Within r²SCAN+rVV10, an unsupported (111) nanosheet comprising 5 cationic layers of m-ZrO₂ (P21/c) (O → 2 Cl substitution, 1 per 49 Å² on each side) (remark: not checked against measurements) is found to have a surface energy γ (mean of both faces, relative to the crystal and free HCl and H2O at 0 K) of 1.00 J/m², an energy above the monoclinic bulk (space group P21/c), with HCl and H₂O referenced to the free molecules at 0 K of 308.5 meV per cation, a total-energy change per oxygen atom of the bare film replaced by 2 Cl, with uptake of HCl and release of H₂O (exothermic if negative) of -1.739 eV, an abs. face-to-face vacuum-level offset of 0.37 eV and a Δ(E_vac − E_VBM) relative to the bare film (bulk VBM, mean of the two faces) of 1.19 eV.

Within PBEsol, a 5-atom Ti cluster on α-cristobalite SiO2(101) with 4.9 F per nm² (lowest form found, unreacted with the surface) (remark: the same calculation in r2SCAN+rVV10 missed its lab check; may include a change of the surface itself; rests on an intact structure that is metastable against reacting with the surface; a cluster changed between flat and heaped in this method; its magnetic state differs between methods; the flat form isn't level) is found to have an E_(N−1) + E1 − EN (adsorbed clusters and isolated adatom) of 3.84 eV.

Within B2GP-PLYP-D3(BJ)//ωB97X-D3(BJ), Al–NCO bond cleavage in gas-phase Al(NCO) (remark: not checked against measurements) is found to have a bond dissociation energy (BDE) at 0 K of 5.38 eV.

Within r2SCAN, an O atom (bonded to 1 In and 3 Zn; 2.92 Å from the defect) at interstitial H (charge -1; as H on metal; nearest metals Zn at 1.7 Å, Zn at 1.7 Å, Zn at 2.9 Å, In at 2.9 Å and Zn at 3.1 Å) in amorphous indium-zinc oxide (1:3 In:Zn) (remark: not checked against measurements; a learned potential made the glass; usually not the lowest form at this charge; without the cell's charged background, about 0.2 eV higher per unit of positive charge; with the core hole its sign may differ) is found to have a ΔEB(O 1s, initial state) with respect to the pristine-film O average of -0.08 eV and an initial-state contribution to the O 1s binding energy shift, referenced to the same atom with no defect present of 0.06 eV.